Computed values

formula & space group & case & theory & remark & formation energy [eV] \\
\hline
zincblende ZnS & F-43m & neutral sulfur interstitial, in the zinc-rich limit, using a cell of 32 atoms & DFT-LDA & doubtful: it includes the strain energy of another functional's geometry & 3.83 \\
monoclinic ordered W0.5Mo0.5S0.25Se1.75 & Pm & neutral vacancy on the molybdenum sublattice (next to 6 Se), 24-atom host supercell, chemical potentials taken from the elemental phases & r2SCAN+rVV10 & doubtful: it includes the strain energy of another functional's geometry & 5.18 \\